Compound & Space group & Case & Functional & Remark & Formation energy [eV] \\
\hline
GeSb$_2$Te$_4$ & - & neutral Te vacancy (next to 6 Sb) in a sheet, supercell size: 28 atoms, reference: pure elements & optB86b-vdW & doubtful: it includes the strain energy of another functional's geometry & 1.59 \\
rock-salt MgS & - & neutral S vacancy, Mg-rich limit, 32-atom supercell & r²SCAN & - & 1.45 \\
chalcopyrite ZnSiAs$_2$ & - & neutral Si vacancy, (001) biaxial strain ε = -1% (indexed on the ordered crystal's axes), 32 atoms per cell, elemental reference states & PET-OMat-S+D3(BJ) (machine-learned potential) & - & 2.89 \\
CdS & No. 119 & neutral S self-interstitial, -0.5% biaxial (001) strain, 32-atom supercell, S-rich conditions & PBE+D3(BJ) & doubtful: it includes the strain energy of another functional's geometry & 1.14 \\
Mg2SSe & R3m & neutral Mg vacancy (next to 3 S and 1 Se), 32-atom cell, from the pure elements & GGA-PBEsol & doubtful: it includes the strain energy of another functional's geometry & 5.79 \\
hexagonal NbWTe4 & P-6m2 & neutral point defect Te_Nb, 24-site supercell, all Δμ = 0 relative to the elemental phases & GGA-PBEsol & doubtful: it includes the strain energy of another functional's geometry & 2.70 \\
Al$_8$Cu$_2$PtRu & No. 21 & neutral Al vacancy (next to 11 Al, 2 Cu, 1 Pt and 1 Ru), supercell size: 36 atoms, reference: pure elements & GGA-PBE & doubtful: it includes the strain energy of another functional's geometry & 1.52 \\
fcc Ir & No. 225 & neutral Ir self-interstitial, supercell size: 27 atoms, reference: pure elements & MACE-MPA-0 (machine-learned potential) & - & 10.57 \\